{"compound": "face-centered cubic Pb", "method": "r²SCAN", "interband contribution to ε_2 at 0.5 eV": 0.01, "interband contribution to ε_2 at 0.75 eV": 2.2, "interband contribution to ε_2 at 1 eV": 6.3, "interband contribution to ε_2 at 1.25 eV": 7.2, "interband contribution to ε_2 at 1.5 eV": 13, "interband contribution to ε_2 at 2 eV": 28}
{"compound": "monoclinic C2H8N5O3P", "space_group": "P2_1/c", "method": "r2SCAN+rVV10", "closest H–N contact distance [angstrom]": 1.01, "closest H–O contact distance [angstrom]": 1.02, "closest C–N contact distance [angstrom]": 1.31, "closest H–P contact distance [angstrom]": 1.40, "closest P–O contact distance [angstrom]": 1.51}